α-iron, (001) face, film thickness 9.9 Å
functional: DFT-PBE
net magnetic moment μ: 2.53 μB/atom

PbSc2 (P6_3/mmc, No. 194), (10-10) face, film thickness 17.8 Å
functional: SevenNet-0 (machine-learned potential)
specific surface energy: 1.05 J m⁻²